We ran RPBE//rev-vdW-DF2 on SiH<sub>4</sub>* dissociation to SiH<sub>3</sub>* + H* over Si-precovered, Si-terminated tetragonal MoSi<sub>2</sub>(112) (16.9 adatoms/nm²) (1.24 nm² of surface per periodic cell) (remark: not checked against measurements; the surface itself rearranges; the layer rearranges into a lower form than its reference; the layer has a lower arrangement that the search missed) and found that its reaction energy (each species adsorbed separately) is -1.45 eV. We ran scalar-relativistic r2SCAN on the V–Re pair (neutral atoms, isolated) (lowest electronic state found, unrestricted calculation) and found that its expectation value of S² (0.7 Å apart) is 0.00, its expectation value of S² (0.8 Å apart) is 0.00, its expectation value of S² (0.9 Å apart) is 0.00, its expectation value of S² (1 Å apart) is 0.00, its expectation value of S² (1.1 Å apart) is 0.00 and its expectation value of S² (1.2 Å apart) is 0.00. We ran r2SCAN on zirconium(III) nitride in Fm-3m (stretched along [100], otherwise unconstrained) and found that its true tensile stress (at 1% tensile strain) is 4.69 GPa, its true tensile stress (at 2.5% tensile strain) is 10.9 GPa, its true tensile stress (at 5% tensile strain) is 19.1 GPa and its true tensile stress (at 7.5% tensile strain) is 25.0 GPa. When an In atom (bonded to 5 O at 1.99 to 2.34 Å; 2.9 Å from the defect's centre; 0.5 Å into the amorphous SiO2 from the interface) at an O vacancy with added Cl (charge +1; 0.6 Å into the amorphous InGaZnO4 from the interface) in a stack of amorphous SiO2 on amorphous InGaZnO4 is calculated with r2SCAN ΔSCF on HSE06 geometries (remark: atoms' shifts narrowly missed their lab check; one small model of the interface; includes a wider rearrangement of the stack), the core-level In 3d binding-energy shift (relative to the same atom without the defect) is 0.44 eV. We ran PBEsol on HSE06 geometries on substitutional magnesium (Mg<sub>Si</sub>) in elemental silicon (charge +1, spin 3/2, about Td symmetry, nucleus: Si with 3 Si at 2.33 Å and 1 Mg at 2.59 Å, 2.59 Å from the atom with the most spin, mean of 4 alike) (remark: a mean over unlike nuclei or directions; the isotropic part lacks core polarization) and found that its isotropic ²⁹Si hyperfine coupling a is -15.2 MHz and its axial ²⁹Si hyperfine coupling b (A∥ = a + 2b) is -9.05 MHz. We ran r2SCAN+rVV10 on Ruddlesden-Popper Ba4Sn3O10 (stress-free, space group I4/mmm, the ideal Ruddlesden-Popper cell's axes a ≤ b) (remark: this method missed its lab check) and found that its soft-mode frequency along a is 133 cm-1, its soft-mode frequency along b is 133 cm-1, its soft-mode frequency along c is 144 cm-1, its soft-mode share of the ionic permittivity along a is 0.17, its soft-mode share of the ionic permittivity along b is 0.17 and its soft-mode share of the ionic permittivity along c is 0.40. We ran rev-vdW-DF2 on atomic H adsorbed on θ-TaN(0001), with a full layer of NH in the places of the next N (1.12/nm² coverage) (remark: an idealized termination) and found that its shortest bond from adsorbate H to surface Ta is 1.77 Å. When an O atom (of a hydroxyl; neighbours Ga at 2.00 Å (which has 5 O), In at 2.28 Å (5 O); H at 0.982 Å; 0.98 Å from the defect) at interstitial H (charge +1; as a hydroxyl; nearest metals Ga at 2.4 Å, In at 2.6 Å, Ga at 2.8 Å, Ga at 2.9 Å and Zn at 3.0 Å) in amorphous InGaZnO4 is calculated with HSE06 ΔSCF on r2SCAN geometries (remark: a learned potential made the glass; includes a lasting rearrangement of the glass; without the cell's charged background, about 0.2 eV higher per unit of positive charge), the core-level O 1s binding-energy shift (relative to its element's mean in the defect-free film) is 0.90 eV. We ran HSE06 (partly with r2SCAN force constants) + T-matrix and Boltzmann transport on nickel on the aluminum site (Ni<sub>Al</sub>) in corundum (aluminium oxide) (defect conc. 1E20/cm3, q = -1, 2 unpaired e⁻, directional avg., excl. free-carrier scattering) (remark: the same calculation in r2SCAN missed its lab check on dopants that give free carriers; the defect's scattering is probably a little low; leaves out scattering by the defect's spin or reorientation) and found that its lattice thermal conductivity at 300 K (with only the defect's force-constant change) is 35.7 W/(m K). When the reaction Si-H + HF → Si-F + H2 of one molecule with one Si-H bond in silicon-rich hydrogenated amorphous silicon nitride (SiN:H) with 13% H (modelled as Si52N56H16) (at the bond with the lowest transition state found) is calculated with PBE0-D3(BJ) on r2SCAN+rVV10 geometries (remark: barely checked against measurements; the glass is a bond-switching model; probably about 0.2 eV too low, to judge by coupled cluster on molecules), the activation barrier (from the molecule's lowest state beside the bond) is 1.21 eV. We ran RPBE//rev-vdW-DF2 on Mo(CH<sub>2</sub>CHCH<sub>2</sub>) on the (321) surface of molybdenum (remark: the same calculation in rev-vdW-DF2 missed its lab check) and found that its formation energy (against Mo(s), CH4(g) and H2(g)) is 2.64 eV. When CH<sub>3</sub>C(C)CHC(CH<sub>3</sub>)CHO* → CH<sub>3</sub>C(C)CC(CH<sub>3</sub>)CHO* + H* on Ru(10-11) is calculated with RPBE//rev-vdW-DF2 (remark: not checked against measurements), the reaction energy (each species adsorbed separately) is -0.22 eV. We ran r2SCAN-D4//ωB97X-D3(BJ) on the gas-phase dissociative ionization e⁻ + MgCl(OEt) → MgCl + OEt⁺ (rearranged) + 2 e⁻ (remark: not checked against measurements) and found that its thermochemical threshold energy at 0 K is 10.18 eV. When a Si atom (in C4H12NOSi; bonded to O, N and C, and to O of the surface) of the adsorbed product of the step O-SiMe2(NMe2)* + N2O → O-SiMe(NMe2)(OMe)* + N2 (earlier: SiMe2(NMe2)2 binds at O-H and loses NMe2 as HNMe2) on α-cristobalite SiO2(101) with 4.9 single silanols per nm² (coverage 0.61 per nm²) is calculated with HSE06 ΔSCF on r2SCAN+rVV10 geometries (remark: not checked against measurements; the product may have lower forms), the core-level Si 2p3/2 binding-energy shift (relative to Si bonded to 2 N and 2 C in gaseous SiMe2(NMe2)2) is 1.78 eV. When one Au atom on unsupported monolayer 1H-MoS<sub>2</sub> with a 21.8° tilt boundary of pentagon-heptagon pairs, S-S bonded is calculated with RPBE on r2SCAN+rVV10 geometries (remark: not checked against measurements), the barrier to pass through the sheet from its deepest site is 0.93 eV. We ran scalar-relativistic Hartree-Fock on the As–Tc pair (neutral atoms, isolated) (lowest-energy state found, with respect to the isolated atoms) (remark: not checked against measurements) and found that its interaction energy (0.3 Å apart) is 8925.8 eV, its interaction energy (0.35 Å apart) is 5971.5 eV, its interaction energy (0.4 Å apart) is 4149.6 eV, its interaction energy (0.45 Å apart) is 3007.9 eV, its interaction energy (0.5 Å apart) is 2181.3 eV and its interaction energy (0.6 Å apart) is 1150.3 eV. When a C atom (bonded to 2 H and 2 C) of gaseous trichloro(propyl)silane (Si(nPr)Cl3) (free molecule) is calculated with r2SCAN on r2SCAN+rVV10 geometries, the Bader charge of C (ground state) is 0.07 e and the Bader charge of C (with the core hole, counting its charge) is -1.06 e. We ran r2SCAN-D4/SMD//B3LYP-D4 on the aqueous cleavage of the Al-O bond of Al(OH)2(H2O)-OSi(OH)3 (a cluster model of a silicate of Al) by two HF (extra explicit H2O: 3, etchant: 1 mol/L, preassociated, pathway: metal binds incoming ligand first) (remark: this method missed its lab check; includes the metal's uptake of water; the metal may hold too few waters; forms with a further bridge, which can be much lower, were left out) and found that its Gibbs energy of the third intermediate relative to the separated reactants (with the bond whole and a new group other than water on the metal, 25 °C) is -71.2 kJ/mol, its Gibbs energy of the fourth transition state relative to the separated reactants (Al-O breaks, 25 °C) is -60.8 kJ/mol and its Gibbs energy of the product complex relative to the separated reactants (25 °C) is -81.7 kJ/mol. We ran harmonic transition-state theory on r2SCAN+rVV10//rev-vdW-DF2 on splitting of chemisorbed Al(CH<sub>3</sub>)<sub>2</sub>ClI into adsorbed Al(CH<sub>3</sub>)<sub>2</sub>I and a chlorine adatom on Al-terminated θ-CuAl<sub>2</sub>(001) (remark: the same calculation in rev-vdW-DF2 missed its lab check on barriers; a lower path, on which other bonds change too, may exist) and found that its log10 of the forward rate constant in s⁻¹ (200 °C) is 5.3, its log10 of the forward rate constant in s⁻¹ (300 °C) is 6.5, its log10 of the forward rate constant in s⁻¹ (400 °C) is 7.4 and its log10 of the backward rate constant in s⁻¹ (300 °C, per site at unit coverages) is 6.0. We ran scalar-relativistic r2SCAN on the B–As pair (neutral atoms, isolated) (lowest electronic state found, unrestricted calculation) and found that its net number of unpaired spins (1.5 Å apart) is 0.00 and its net number of unpaired spins (1.6 Å apart) is 2. We ran r2SCAN+rVV10 on the reaction O-H* + O-Ti(NMe2)3* → (O)2Ti(NMe2)2* + HNMe2 (later ligand exchange; following O-H* + Ti(NMe2)4 → O-Ti(NMe2)3* + HNMe2; the grafted Ti is bonded to one O of the surface) on hydroxylated anatase TiO<sub>2</sub>(001) with 4.7×10¹⁴ cm⁻² terminal OH groups (cell cross-section 1.28 nm² parallel to the surface) (remark: not checked against measurements) and found that its reaction energy (to the separated products, at the best site found) is -0.16 eV. When Ga on Zn's site next to Li on Zn's site in wurtzite ZnO in P63mc (charge 0, atom: Ga with 4 O at 1.84 to 1.89 Å, part of the defect) is calculated with r2SCAN, the Bader charge of Ga (ground state) is 1.86 e. When gold on the gallium site (Au<sub>Ga</sub>) in gallium mononitride (defect conc. 1E20/cm3, q = +1, 3 unpaired e⁻, directional avg., excl. free-carrier scattering) is calculated with PBEsol (partly with r2SCAN force constants) + T-matrix and Boltzmann transport (remark: the same calculation in r2SCAN missed its lab check on dopants that give free carriers; the defect's scattering is probably a little low; leaves out scattering by the defect's spin or reorientation; from a small supercell, whose images affect the defect strongly), the lattice thermal conductivity at 200 K is 113 W/(m K), the lattice thermal conductivity at 400 K is 70.0 W/(m K) and the lattice thermal conductivity at 600 K is 52.4 W/(m K). When an In atom (bonded to 6 O at 2.09 to 2.31 Å) in amorphous In-Ga-Zn oxide (In:Ga:Zn = 1:1:2) (defect-free, quenched sample 1) is calculated with HSE06 on r2SCAN geometries (remark: such values missed their lab check, which had only other elements; a learned potential made the glass; the sign means little, as η is near 1), the quadrupole coupling C_Q of ¹¹⁵In is 234 MHz.